Simulation summary

| Crystal | Space group | Case | Theory | Remark | ³¹P A-tensor principal component of least magnitude [MHz] | Intermediate-magnitude principal value of the ³¹P hyperfine tensor [MHz] | Largest-magnitude principal value of the ³¹P hyperfine tensor [MHz] |
|---|---|---|---|---|---|---|---|
| zinc-blende GaP | F-43m | vacancy of Ga next to interstitial H, charge 0, spin 1, about C3v symmetry, nucleus: P with 1 H at 1.41 Å and 3 Ga at 2.36 Å, 3.94 Å from the atom with the most spin | HSE06 hybrid DFT | the isotropic part lacks core polarization | -11.5 | -11.5 | -14.5 |